Computed values

According to HSE, Cl on O's site in monoclinic ZrO2 (space group P21/c) (charge 0, spin 1/2, on the O site with 3 Zr at a mean 2.09 Å, about C1 symmetry, nucleus: Zr with 7 O at 2.06 to 2.30 Å, 5.58 Å from the atom with the most spin) (remark: hardly checked against measurements for such a metal; the orbital term is left out, and may be large; the isotropic part lacks core polarization) has an axial ⁹¹Zr hyperfine coupling b (A∥ = a + 2b) of 0.31 MHz.